Crystal, Symmetry, Theory, "Computed direct gap Eg,dir [eV]"
ordered In₀.₂₅Ga₀.₇₅As₀.₂₅P₀.₂₅Sb₀.₅, "I2₁2₁2₁, No. 24", evGW0@r2SCAN, 0.775